Calculated properties

## Bi2Al4O9 (space group Pbam), Cr substituting for Al (4-fold site), 1 in 8
HSE06 results
ΔE$_{sub}$: 3.51 eV

## ZrS3 (space group P21/m), C substituting for S (site 1 of 3), 1 in 24
r2SCAN+rVV10 results
ΔE$_{sub}$: 4.24 eV

## Sr4Ca2Pt3Li3 (space group P1)
r²SCAN results
mean interatomic distance between calcium and its 6 nearest neighbouring atoms: 3.096 angstrom

## Y$_{4}$Zn$_{3}$Ga (space group R-3m, no. 166), neutral point defect Vac$_{\mathrm{Y}}$ (next to 1 Ga and 7 Zn), relative to the pure elements, supercell of 32 atoms
r2SCAN+rVV10 results
remark: doubtful: it includes the strain energy of another functional's geometry
defect formation enthalpy ΔH$_{f}$: 2.60 eV

## Sr$_{2}$MgGa$_{3}$Sn$_{4}$ (space group C222, no. 21), neutral point defect Vac$_{\mathrm{Sn}}$ (site 3 of 3), relative to the pure elements, supercell of 30 atoms
r²SCAN results
defect formation enthalpy ΔH$_{f}$: 0.60 eV

## VSn$_{4}$S$_{3}$Se$_{7}$ (space group P3m1, no. 156), point defect Sb$_{\mathrm{Sn}}$ (site 2 of 4), substituted fraction x = 1/12
PET-OMat-S (machine-learned potential) results
remark: doubtful: it includes the strain energy of another functional's geometry
ΔE$_{sub}$: 0.63 eV

## Ti$_{2}$TaNbC$_{3}$ (space group R3m, no. 160), neutral point defect Ti$_{\mathrm{Ta}}$, 28-atom simulation cell
r²SCAN results
mean density of states in a window of roughly ±0.4 eV centred on E$_{F}$: 0.530 states/eV per atom

## IrBiSb (space group P2$_{1}$/c, no. 14), (100) surface, 18.3 Å slab
r²SCAN results
theoretical band gap E$_{g}$: 0.00 eV

## Al$_{4}$HfZr$_{2}$C$_{6}$ (space group R3m, no. 160), point defect In$_{\mathrm{Al}}$ (site 2 of 4), substituted fraction x = 1/16
optB88-vdW results
mean density of states in a window of roughly ±0.4 eV centred on E$_{F}$: 0.146 states/eV per atom

## IrCo$_{4}$Pt (space group P-3m1, no. 164), (10-10) surface, 6.8 Å slab
HSE06 results
theoretical band gap E$_{g}$: 0.00 eV

## ScTi$_{4}$Rh$_{5}$ (space group P4/mmm, no. 123), neutral point defect Ti$_{\mathrm{Rh}}$ (site 2 of 3), 40-atom simulation cell
r²SCAN results
mean density of states in a window of roughly ±0.4 eV centred on E$_{F}$: 0.914 states/eV per atom

## LaIrZn (space group P-6m2), (11-20) surface, 4.3 Å film
r2SCAN+D3(BJ)-ATM+SOC results
remark: doubtful
mean density of states in a window of roughly ±0.2 eV centred on E$_{F}$: 0.367 states/eV per atom

## Al3AsSb2 (space group I-4m2)
HSE06 results
cell volume per atom: 27.1 Å³ per atom

## Hf6In2N (space group P-3m1)
HSE06 results
remark: doubtful: it includes the strain energy of another functional's geometry
E$_{form}$: -0.53 eV atom⁻¹

## PbZnSeTe (space group P3m1), sheet, 2 layers
r2SCAN+D3(BJ) results
remark: doubtful
CBM depth below vacuum: 4.60 eV

## Li$_{2}$TlAsSeS$_{3}$ (space group Cm, no. 8)
HSE06 results
theoretical band gap E$_{g}$: 2.05 eV

## MgFe$_{6}$Ge$_{4}$ (space group R-3m, no. 166)
PBEsol+DMFT results
max. long-lived d moment (PM state): 1.560 Bohr magnetons
largest instantaneous d-shell moment m$_{inst}$: 2.217 Bohr magnetons
quasiparticle mass enhancement factor m*/m$_{b}$: 3.705

## CoSn$_{4}$ (space group Ccce, no. 68)
vdW-DF3-opt1 results
mean density of states in a window of roughly ±0.2 eV centred on E$_{F}$: 0.443 states/eV per atom

## Mg$_{5}$Sc$_{4}$ (space group I4/mmm, no. 139), neutral point defect Vac$_{\mathrm{Mg}}$ (next to 6 Mg and 6 Sc), Sc-rich limit, 27-atom supercell
r2SCAN+rVV10 results
defect formation enthalpy ΔH$_{f}$: 1.55 eV

## KScS$_{2}$ (space group R-3m, no. 166), (11-20) surface, 3.8 Å slab
HISS results
theoretical band gap E$_{g}$: 4.34 eV

## ScAu2Al (space group Fm-3m), (110) surface, 9.2 Å film
HSE06 results
vacuum work function: 4.08 eV

## AgGaSTe (space group I2$_{1}$2$_{1}$2$_{1}$, no. 24)
r2SCAN+SOC results
E$_{form}$: -0.46 eV atom⁻¹

## VIr$_{6}$Rh (space group P4/mmm, no. 123)
r2SCAN+SOC results
mean density of states in a window of roughly ±0.4 eV centred on E$_{F}$: 0.880 states/eV per atom

## Ba$_{3}$Au$_{4}$Cu$_{2}$ (space group C2/m, no. 12), (010) surface, 4.6 Å slab
optB88-vdW results
remark: doubtful: it includes the strain energy of another functional's geometry
specific surface energy: 1.06 J m⁻²